## MgCrO4 in C2/m
HSE06 results
theoretical band gap Eg: 3.8 eV